amorphous In-Ga-Zn oxide (In:Ga:Zn = 1:2:1), O atom (bonded to 1 In, 1 Ga and 1 Zn; 2.92 Å from the defect) at an O vacancy holding one H (charge +1; as H on metal; the missing O was bonded to 2 Ga and 1 Zn; nearest metals Ga at 1.7 Å, Zn at 2.2 Å, Ga at 2.9 Å, Ga at 3.0 Å and Zn at 3.3 Å) by DFT (r2SCAN) (remark: not checked against measurements; a learned potential made the glass; includes a lasting rearrangement of the glass; without the cell's charged background, about 0.2 eV higher per unit of positive charge; with the core hole its sign may differ) → initial-state O 1s core-level shift (CLS) from the mean O binding energy in the defect-free film 0.25 eV, ΔE_B(O 1s, initial state) with respect to the same site in the defect-free cell -0.11 eV